Gd3Pt5 in P-62m, #189; r2SCAN+rVV10; cell volume per atom: 20.3 A^3/atom
Nb4CoSi in P4/mcc, #124, (110)-oriented surface; r2SCAN meta-GGA (remark: on the second side of (110), next to Nb); energy barrier for N2 dissociation from the molecularly adsorbed state (r²SCAN): 0.75 eV; r2SCAN dissociative adsorption energy of N2 (adjacent fragments): -4.27 eV
Rb2HgSnSe4 in I-42m, #121; r2SCAN+rVV10; cell volume per atom: 30.0 A^3/atom
Ti2GeSi3 in C2221, dilute Ni solute; r2SCAN meta-GGA; dilute heat of solution of Ni: 0.66 eV; dissolution energy of nickel at saturation: 1.73 eV; change in supercell volume due to one Ni atom: -3.9 Å^3
InSbSe in P21/m, #11; HSE06 hybrid DFT; calculated Eg^dir: 1.62 eV; calculated energy gap including spin-orbit interaction: 1.30 eV
BaMn8O16 in P2/c, #13; r2SCAN+U; site magnetic moment (max.): 3.22 μ_B; saturation magnetization: 0.00 T; energy gain of the FM state over the most stable alternative spin configuration: -3 meV per magnetic atom
Mg3(AsO4)2 in R-3m, #166; r2SCAN meta-GGA; elastic shear modulus: 81 GPa; E: 202 GPa
La2Cu2Al in Immm, #71; r2SCAN meta-GGA; elastic shear modulus: 16 GPa; E: 44 GPa